{"formula": "BrGeNSn", "case": "two-dimensional (2D) nanosheet", "xc": "HSEsol", "remark": "doubtful: it includes the strain energy of another functional's geometry", "ΔE_mix vs. isostructural 2D Sn₂NBr and 2D Ge₂NBr [meV per atom]": 11.38}